Computed values

SnS2, freestanding sheet | hybrid DFT (HSE06) | calculated band gap 1.60 eV
CrMoN2 (space group Cm, #8) | DFT (LDA) (remark: doubtful: it includes the strain energy of another functional's geometry) | energy of formation -0.88 eV per atom
ordered Sn1.5Ge0.5SiN4 (space group Pm, #6), biaxially strained by +1.6% in the (010) plane, cell otherwise fixed | DFT (PBE) (remark: doubtful) | hole mass (harmonic mean over directions) 2.072 m_e
Cs2LiSbBr6 (space group Amm2), +0.75% shear strain between [001] and [100] | PET-MAD-S 1.6 (machine-learned potential) | energy relative to the unstrained cell -0.019 meV/atom | shear stress 0.042 GPa
ordered Ti2Mg0.5Zn0.5S4 (space group F-43m, #216) | MACE-MPA-0 (machine-learned potential) | bulk modulus 86 GPa
Sm2NiB2C2 (space group Ibam) | DFT (PBE) | lattice constant a 7.668 Å | lattice constant b 10.44 Å | lattice constant c 5.145 Å
MoSnS3Se (space group P3m1, #156) | rVV10 | volume 21.9 Å³ per atom
Na3In (space group I4/mmm, #139), at p = 2 GPa | PET-OMat-S (machine-learned potential) (remark: doubtful: it relaxed to a cell whose proportions differ from the given one's by over 8%) | volume 26.8 Å³ per atom